First-principles data

Formula	System	Method	Remark	Solute binding energy relative to a substitutional site in bulk Ru, negative if bound [eV]
Sn at the [11̄00](112̄4) STGB in hcp Ru (tilt axis [11̄00], boundary plane (112̄4))	one solute per 0.65 nm² of GB, occupying the most loosely packed Ru site	DFT-r2SCAN	this method missed its lab check	-1.13